Calculations on the etch step (*O)SiF3 + Cl(g) → *O• + SiClF3(g) (Cl• breaking the last Si-O back bond, from the Si side; once the site has reacted with 2 HF) on amorphous SiO2 (4.1 F nm⁻²) (initial first coordination shell of one Si: F at 1.56, 1.57, 1.57 Å and O at 1.60 Å, in-plane cell area 1.45 nm²) with HSE06-D3(BJ)//r²SCAN+rVV10 with a CCSD(T) cluster correction (remark: this method missed its lab check on barriers; one patch of a glass that a learned potential made; one site of one small amorphous model; semilocal DFT tends to lower or remove radicals' barriers; the surface is metastable, as it has a lower form) yield an intrinsic barrier from the adsorbed state of 1.93 eV, a reverse activation energy from the adsorbed products of 0.45 eV and a highest overall barrier between any state and a later state, with the desorption step counted of 2.00 eV.